PET-OMAD-S (machine-learned potential) predicts that Cd3Zn2S2Te3 (Imm2) has a ΔHf of -0.47 eV atom⁻¹.

r2SCAN meta-GGA gives S_{O} (2-fold site) in Sc2V2O7 (C2/m, #12) (7.14% S) a net spin magnetic moment per cell of 4 μB and a largest on-site spin moment of 0.826 μB.

N12-SX predicts that a (100) thin film of CaCu9Cd2 (about 8 Å thick, with Hg for the outermost Cd) has a calculated energy band gap of 0.00 eV.

r2SCAN meta-GGA gives Hg substituting for Na (6-fold site) in Na2ZnGe2S6 (Cc) (1 in 8) a calculated largest Eg near the Fermi energy of 1.095 eV and a calculated energy separation between the highest filled and lowest empty states of 0.374 eV. In experiments on undoped Na2ZnGe2S6 (Cc), the band gap is 3.25 eV.

r2SCAN+rVV10 predicts that the (11-20) face of SrNiH6 (R-3m, #166) (11.6 Å film) has a surface energy of 0.78 J/m2.

r2SCAN meta-GGA gives the (100) face of BaZn2InSn (P4/nmm, #129) (7.0 Å film) a work function φ of 3.48 eV.

DFT-LDA predicts that an ultrathin sheet of In2HfSe3 (P21/m, #11) (2 layers) has an E_vac − E_VBM of 4.18 eV.

r2SCAN meta-GGA predicts that MgCuP (F-43m) has a volume of 16.2 Å^3/atom.

r2SCAN meta-GGA predicts that W substituting for Ge in orthorhombic ZnGeN2 (Pna21) (1 in 8) has a net spin magnetic moment per cell of 1.926 μB.

DFT (PBEsol) predicts that the (100) surface of Li5CuO4 (P-1) (13.2 Å film) has a surface energy of 0.60 J/m2.

HSE06 hybrid DFT gives B_{O} in Y6In2CO (Fm-3m, #225) (1 in 4) an average DOS within approximately ±0.4 eV of the Fermi level of 0.316 states/eV per atom.

DD-RSH-CAM predicts that neutral V_{Ag} in CsAgSiAs2 (C2/m, #12) (30-atom cell) has a calculated largest Eg near the Fermi energy of 0.873 eV and a largest on-site spin moment of 0.145 μB.

r2SCAN meta-GGA gives NbCrC2 (P4/mmm) an average DOS within approximately ±0.4 eV of the Fermi level of 0.283 states/eV per atom, an electron spin polarization in an energy window around EF of 33.98 % and a largest on-site spin moment of 2.350 μB.

MACE-MPA-0 (machine-learned potential) predicts that neutral O_{i} in beryllium monoxide (Pm-3n, #223) (48-atom cell, O-rich) has a ΔEf of 1.47 eV.

DD-r2SCANH gives In3AlGa2P6 (Cm, #8) a calculated energy band gap of 2.20 eV.

r2SCAN meta-GGA predicts that the (010) face of ordered Hg0.6Zn0.4Se0.4Te0.6 (Cm, #8) (8.7 Å film) has a calculated energy band gap of 1.25 eV.